DFT results

GeAs2S2Te2 (I-4m2) was studied in DFT-PBEsol, where its density of states within about 0.2 eV of the Fermi level equals 0.323 states/eV per atom.
HMo (P4_2/mmc) was studied in rev-vdW-DF2, where its density of states within about 0.2 eV of the Fermi level equals 0.572 states/eV per atom and its mean Fermi velocity equals 4.913 10⁵ m/s.
Within DFT-PBEsol, CdHgSTe (P3m1) (remark: without LO-TO splitting) is found to have a top optical phonon of 258 cm⁻¹.
Within DFT (LDA), AlAs3Ga3P (Pm) (remark: doubtful: it includes the strain energy of another functional's geometry) is found to have an energy of formation of -0.37 eV per atom.
Within DFT-PBE, a two-dimensional crystal of AsNbSe4 is found to have a theoretical band gap of 0.00 eV.
Within DFT-PBEsol, β-Y2Si2O7 (C2/m) (+3% uniaxial strain along [001]) is found to have a mean electron mass of 0.49 electron masses.
Within DFT-PBE, ZnP2O6 (C2/c) (+6.75% shear strain between [001] and [010]) is found to have an energy relative to the unstrained cell of 7.900 meV/atom and a shear stress of 3.110 GPa.
Within DFT-PBE, SnGe2O6 (C2) (-1% biaxial strain in the (010) plane) is found to have a mean electron mass of 0.41 electron masses.
HfMoO5 (I4mm) was studied in optB88-vdW, where its volume equals 19.4 Å³ per atom.
A two-dimensional crystal of SnTe2Zn (+1.5% equibiaxial in-plane strain) was studied in LAK, where its hole mass (harmonic mean over directions) equals 0.907 m_e, its energy relative to the unstrained cell equals 4.255 meV/atom and its mean in-plane stress, positive in tension equals 1.014 N/m.
Within PBE+D3(BJ), Bi3Sn5 (R3m) is found to have a density of states within about 0.2 eV of the Fermi level of 0.510 states/eV per atom.
Within DFT-PBE, Co3CrSi4 (R3) (remark: doubtful: it includes the strain energy of another functional's geometry) is found to have an energy of formation of -0.46 eV per atom.
Within PET-OMAD-S (machine-learned potential), Ruddlesden–Popper O7Sr3V2 (-1% uniaxial strain parallel to [001]) is found to have a volume of 12.0 Å³ per atom.
Within DFT-PBE, anatase-type ZrO2 (I41/amd) (remark: doubtful: it includes the strain energy of another functional's geometry) is found to have an energy relative to the P21/c structure of 7.39 meV/atom.
CCr3N2 (P-3m1) was studied in PW91, where its net moment equals 0.93 μB per atom.
Within SCAN, RuIrSi4 (R-3m) (remark: doubtful: it includes the strain energy of another functional's geometry) is found to have an energy of formation of -0.43 eV per atom.
Sn2GeSi (Pmm2) (-1.5% biaxial strain in the (001) plane) was studied in PET-OMat-S (machine-learned potential), where its volume equals 28.4 Å³ per atom.
Within DFT-PBEsol, Ca2O6TiV (P4/mmm) (using the Sr2TiVO6 cell parameters) is found to have a net moment of 0.06 μB per atom.
Sr2MnTeO6 (I4/m) was studied in PET-OMat-S (machine-learned potential) (remark: not the ground state), where its lowest optical phonon at the zone centre (negative if imaginary) equals -60.14 cm⁻¹.
Within DFT-PBE, a two-dimensional crystal of BiGeSbTe4 (+1.2% equibiaxial in-plane strain) is found to have a theoretical smallest direct gap of 0.456 eV.
CsLiMoO4 (F-43m) was studied in PBE+U, where its volume equals 22.1 Å³ per atom.
ordered Hf0.5Zr0.5N (P4/mmm) (using the HfTiN2 cell parameters) was studied in DFT-PBEsol, where its lowest optical phonon at the zone centre (negative if imaginary) equals 195.7 cm⁻¹.
LaNi2Si2 (I4/mmm) was studied in DFT-PBE, where its energy of formation equals -0.78 eV per atom.
Within DFT-PBEsol, cubic perovskite cesium calcium fluoride (Pm-3m) is found to have a lowest optical phonon at the zone centre (negative if imaginary) of 85.85 cm⁻¹, a mean electronic relative permittivity of 2.398, a long-wavelength refractive index (mean over directions) of 1.549 and a birefringence (extraordinary less ordinary index) of 0.000.